We ran PET-MAD-S 1.6+D3(BJ) (machine-learned potential) on In2Al2Te3S3 (Cm) (remark: doubtful: the cell and its end members may not have kept one structure) and found that its E_mix (ref. InAlS3 and InAlTe3, both C2/m) is 27.75 meV per atom.